compound & case & method & remark & quadrupole coupling eQVzz/h of ¹¹B [MHz] & field-gradient asymmetry η & net spin on the atom (in its Voronoi cell) [electrons] & net s spin on the atom (in its PAW sphere) [electrons] & net p spin on the atom (in its PAW sphere) [electrons] \\
\hline
c-boron nitride & S substitutional on N next to an O substitutional on N, charge +1, spin 1/2, about Cs symmetry, nucleus: B with 3 N at 1.53 to 1.54 Å and 1 S at 1.78 Å, 2.66 Å from the atom with the most spin & hybrid DFT (HSE06) & this charge is never the stable one & 0.79 & 0.22 & 0.040 & 0.005 & 0.014 \\